{"compound": "SrPbSe2 (strontium lead selenide)", "space_group": "P4/mmm", "system": "(110) facet, 9.2 Å thin film", "method": "PET-MAD-S 1.6 (machine-learned potential)", "surface energy [J/m²]": 0.36}
{"compound": "Au-Sn-Bi compound AuSnBi2", "space_group": "Pmmn", "system": "(100) facet, 5.9 Å thin film", "method": "HSE06", "remark": "doubtful: it includes the strain energy of another functional's geometry", "surface energy [J/m²]": 0.40}
{"compound": "Ti6Al2C (titanium aluminum carbide)", "space_group": "Fm-3m", "system": "(111) facet, 4.7 Å thin film", "method": "PBEsol+SOC", "surface energy [J/m²]": 2.09}
{"compound": "TaVMoC2 (tantalum vanadium molybdenum carbide)", "space_group": "R3m", "system": "(11-20) facet, 4.5 Å thin film", "method": "HISS+SOC", "remark": "doubtful: it includes the strain energy of another functional's geometry", "surface energy [J/m²]": 3.33}
{"compound": "RbHgBr3 (rubidium mercury bromide)", "space_group": "C2/m", "system": "(001) facet, 5.1 Å thin film", "method": "r2SCAN", "surface energy [J/m²]": 0.08}
{"compound": "AgCuIn2Se4 (silver copper indium selenide)", "space_group": "I-42m", "system": "(100) facet, 8.9 Å thin film", "method": "PBEsol", "surface energy [J/m²]": 0.81}
{"compound": "Sc-Ag-Zn compound Sc5Ag4Zn", "space_group": "P4/mmm", "system": "(110) facet, 4.8 Å thin film", "method": "PBEsol", "surface energy [J/m²]": 1.33}
{"compound": "Ti-V-Rh compound Ti6VRh5", "space_group": "Cmmm", "system": "(010) facet, 12.9 Å thin film", "method": "r2SCAN", "surface energy [J/m²]": 1.96}
{"compound": "Pb2SeSnTe2 (11-20) surface", "space_group": "P3m1", "system": "11.1 Å thin film", "method": "r2SCAN", "surface energy [J/m²]": 0.32}
{"compound": "L12 Al3Yb (311) surface", "system": "7.6 Å thin film", "method": "PET-OMat-S (machine-learned potential)", "surface energy [J/m²]": 1.31}
{"compound": "Zr3NO", "space_group": "R-3", "system": "(0001) surface, 5.2 Å film", "method": "MACE-MPA-0 (machine-learned potential)", "surface energy [J/m²]": 1.43}
{"compound": "CdHg4Se4Te (100) surface", "space_group": "I-4m2", "system": "4.4 Å thin film", "method": "PBEsol", "surface energy [J/m²]": 0.18}
{"compound": "CaAu2GaAl", "space_group": "P4/nmm", "system": "(100) surface, 8.6 Å film", "method": "MACE-MPA-0 (machine-learned potential)", "surface energy [J/m²]": 0.79}
{"compound": "TiNi2Ga", "space_group": "P4/mmm", "system": "(110) surface, 8.5 Å film", "method": "PET-OMat-S (machine-learned potential)", "surface energy [J/m²]": 1.26}
{"compound": "Co3Ni2Ag", "space_group": "P-6m2", "system": "(11-20) surface, 5.1 Å film", "method": "HISS", "remark": "doubtful: it includes the strain energy of another functional's geometry", "surface energy [J/m²]": 1.15}
{"compound": "Br2I2In2Sn (110) surface", "space_group": "C2/m", "system": "12.4 Å thin film", "method": "optB86b-vdW", "remark": "doubtful: it includes the strain energy of another functional's geometry", "surface energy [J/m²]": 0.24}
{"compound": "Cd2HgSeTe2 (010) surface", "space_group": "Cm", "system": "6.8 Å thin film", "method": "HSE06", "surface energy [J/m²]": 0.23}
{"compound": "Ti-Rh-Pt compound Ti5Rh4Pt", "space_group": "P4/mmm", "system": "(110) facet, 4.1 Å thin film", "method": "PBEsol", "surface energy [J/m²]": 2.15}
{"compound": "V-Ir compound V5Ir", "space_group": "Cmmm", "system": "(010) facet, 12.5 Å thin film", "method": "HSEsol", "remark": "doubtful: it includes the strain energy of another functional's geometry", "surface energy [J/m²]": 3.63}
{"compound": "Ta-W-Mo compound Ta3WMo", "space_group": "C2/m", "system": "(100) facet, 13.1 Å thin film", "method": "r2SCAN+SOC", "remark": "doubtful: it includes the strain energy of another functional's geometry", "surface energy [J/m²]": 3.25}
{"compound": "NpOSe (100) surface", "space_group": "P4/nmm", "system": "5.7 Å thin film", "method": "r2SCAN", "remark": "doubtful: it includes the strain energy of another functional's geometry", "surface energy [J/m²]": 1.00}
{"compound": "Pt-Pd-Ag compound PtPd2Ag6", "space_group": "C2/m", "system": "(100) facet, 12.7 Å thin film", "method": "PBEsol", "surface energy [J/m²]": 1.45}
{"compound": "B2 AlY (110) surface", "system": "5.0 Å thin film", "method": "vdW-DF3-opt1", "remark": "doubtful: it includes the strain energy of another functional's geometry", "surface energy [J/m²]": 1.26}
{"compound": "Ca2Nb2O7", "space_group": "C2/m", "system": "(110) surface, 5.5 Å film", "method": "r2SCAN", "surface energy [J/m²]": 0.82}